DFT results

r²SCAN run on Sc3FeO6 (Cmc21), treated as non-magnetic finished: length of lattice vector a = 8.260 angstrom, cell length b = 10.32 angstrom, lattice constant c = 5.157 angstrom, density = 4.331 g cm⁻³, nearest-neighbor distance averaged over all atoms = 1.943 angstrom
GGA-PBEsol run on UPt2Sn (P63/mmc) finished: length of lattice vector a = 4.129 angstrom, lattice constant c = 11.43 angstrom, density = 14.70 g cm⁻³, nearest-neighbor distance averaged over all atoms = 2.771 angstrom, min. Pt–1NN distance = 2.763 angstrom, longest Pt–neighbour distance in the first coordination sphere = 2.795 angstrom
r²SCAN run on Sc2PtCu2 (I4/mmm) finished: length of lattice vector a = 3.321 angstrom, lattice constant c = 14.52 angstrom, density = 8.549 g cm⁻³, nearest-neighbor distance averaged over all atoms = 2.681 angstrom, min. Pt–1NN distance = 2.822 angstrom, longest Pt–neighbour distance in the first coordination sphere = 3.321 angstrom
r²SCAN run on Hf6FeGa2 (P-62m), pressurized to 8 GPa finished: length of lattice vector a = 7.582 angstrom, lattice constant c = 3.242 angstrom, density = 13.03 g cm⁻³, nearest-neighbor distance averaged over all atoms = 2.683 angstrom, ⟨d_NN⟩ (Fe site, 6-fold coordination) = 2.500 angstrom
r²SCAN run on WCo2Ni (P4/mmm), [001] axis strained uniaxially by +2.4% finished: length of lattice vector a = 3.596 angstrom, lattice constant c = 3.553 angstrom, density = 13.03 g cm⁻³, nearest-neighbor distance averaged over all atoms = 2.527 angstrom, min. Ni–1NN distance = 2.527 angstrom, longest Ni–neighbour distance in the first coordination sphere = 2.543 angstrom
r²SCAN run on ZrPt2In (P42/mmc) (remark: doubtful: the k-mesh, or the interpolation on it, may be too coarse) finished: length of lattice vector a = 6.682 angstrom, lattice constant c = 6.614 angstrom
HSE06+D3 run on GaAlSe2 (P-6m2), (0001) plane strained biaxially by -1% finished: length of lattice vector a = 3.712 angstrom, lattice constant c = 16.67 angstrom, density = 4.252 g cm⁻³, nearest-neighbor distance averaged over all atoms = 2.439 angstrom, min. Al–1NN distance = 2.434 angstrom, longest Al–neighbour distance in the first coordination sphere = 2.572 angstrom
r²SCAN run on GaCoF6 (R-3), pressurized to 7.5 GPa finished: length of lattice vector a = 4.650 angstrom, lattice constant c = 13.15 angstrom, density = 4.907 g cm⁻³, nearest-neighbor distance averaged over all atoms = 1.882 angstrom, min. Co–1NN distance = 1.890 angstrom, longest Co–neighbour distance in the first coordination sphere = 1.890 angstrom